DFT results

The (0 0 1) face of PdTe2 (Pa-3) (13.1 Å thick film) was studied in GGA-PBE (remark: doubtful: it includes the strain energy of another functional's geometry), where its surface energy σ equals 0.17 J/m².
The (11-20) face of MgCdSe2 (R3m) (6.5 Å thick film) was studied in GGA-PBE, where its surface energy σ equals 0.38 J/m².
The (11-20) face of RuCuAl4 (R-3m) (6.2 Å thick film) was studied in PET-MAD-S 1.6 (machine-learned potential), where its surface energy σ equals 1.43 J/m².
The (0 1 0) face of GeSiO4 (Cmmm) (6.1 Å thick film) was studied in GGA-PBE (remark: doubtful: it includes the strain energy of another functional's geometry), where its surface energy σ equals 0.68 J/m².
Within PET-OMat-S (machine-learned potential), the (1 0 1) face of Zr2Si (I4/mcm) (10.3 Å thick film) is found to have a surface energy σ of 1.88 J/m².
Within MEAM (force field), the (10-10) face of NiPt (R-3m) (3.8 Å thick film) is found to have a surface energy σ of 1.79 J/m².
The (1 1 0) face of zinc-blende InN (3.6 Å thick film) was studied in DFT-LDA, where its surface energy σ equals 1.39 J/m².
Within GGA-PBE, the (010) surface of Ga4PAs2Sb (Cm) (10.3 Å film) is found to have a surface energy σ of 0.50 J/m².
Within GGA-PBEsol, the (1 0 0) face of Ni2InSb (Pmn21) (5.8 Å thick film) is found to have a surface energy σ of 1.29 J/m².
The (110) surface of TiTaSi4 (F222) (8.3 Å film) was studied in PET-OMAD-S (machine-learned potential), where its surface energy σ equals 2.62 J/m².
Within GGA-PBE, the (1 0 0) face of MnP-type ZrTe (Pnma) (7.4 Å thick film) is found to have a surface energy σ of 0.98 J/m².
Within MACE-MPA-0+D3(BJ) (machine-learned potential), the (11-20) face of B4 MgO (9.9 Å thick film) is found to have a surface energy σ of 1.71 J/m². Experiment gives MgO (Fm-3m) a mean surface energy of 1 J/m² (298 K).
Within GGA-PBEsol, the (11-20) face of CaAgGaSb2 (P3m1) (4.5 Å thick film) is found to have a surface energy σ of 0.44 J/m².
The (0 0 1) face of MoPt2 (Immm) (16.5 Å thick film) was studied in GGA-PBEsol, where its surface energy σ equals 2.70 J/m².
The (1 0 0) face of Ga4AlP4As (Imm2) (3.9 Å thick film) was studied in PET-OMat-S (machine-learned potential), where its surface energy σ equals 0.57 J/m².
Within Tersoff (force field), the (1 0 0) face of Si2C (Imm2) (4.8 Å thick film) is found to have a surface energy σ of 1.70 J/m².
Within WC, the (110) surface of B11 TiAg (P4/nmm) (4.1 Å film) (remark: doubtful: it includes the strain energy of another functional's geometry) is found to have a surface energy σ of 1.73 J/m².
The (1 1 0) face of rock-salt RbH (Fm-3m) (6.3 Å thick film) was studied in revPBE+D3(BJ), where its surface energy σ equals 0.41 J/m².
The (1 0 0) face of SrAl4 (I4/mmm) (4.4 Å thick film) was studied in GGA-PBE (remark: doubtful: it includes the strain energy of another functional's geometry), where its surface energy σ equals 0.91 J/m².
Within GGA-PBEsol, the (11-20) face of HfZrCN (R3m) (6.5 Å thick film) (remark: doubtful: it includes the strain energy of another functional's geometry) is found to have a surface energy σ of 3.43 J/m².
Within GGA-PBE, the (0001) face of epsilon-Fe (7.6 Å thick film) (remark: doubtful) is found to have a surface energy σ of 2.90 J/m². When Fe (δ, Im-3m) is measured, the mean surface energy is 2.22 J/m² (high temperature, printed temperature unit doubtful).
Within GGA-PBE, the (11-20) surface of BaAg2S2 (P-3m1) (8.8 Å film) is found to have a surface energy σ of 0.39 J/m².
The (110) surface of NaBi (P4/mmm) (7.2 Å film) was studied in AM05, where its surface energy σ equals 0.44 J/m².
The (0 1 0) face of TaNbP2 (Pc) (14.1 Å thick film) was studied in GGA-PBEsol, where its surface energy σ equals 2.55 J/m².